hexagonal (wurtzite) ZnO(101̄0), starting from the bare surface, with 2 Cl in place of O at 4.5 per nm², recoil ejection of ZnCl from the surface, collective outward-normal kick to ZnCl including bridging ligands, 1 Zn-O, 2 Zn-Cl and 1 Cl-Zn surface bonds, Zn 1.23 Å below the highest atom, 1.34 nm² cell, 0 K; r2SCAN; average Bader charge on the bonded Cl neighbours prior to recoil -0.59 e; average Bader charge on the bonded O neighbours prior to recoil -1.26 e; average Bader charge on the bonded Zn neighbours prior to recoil 1.20 e